Computed values

Compound  Space group  System  Theory  Result
TiSnPtS6  R3  +2.4% biaxial strain in the (0001) plane  DFT-LDA  average in-plane normal stress (+ tensile, − compressive) 2.611 GPa
Zn3Si  Pmmm  -  r²SCAN  enthalpy of formation 0.23 eV per atom